HSE06 hybrid DFT predicts that Ni6Hf7 (No. 166) has a calculated band gap of 0.00 eV.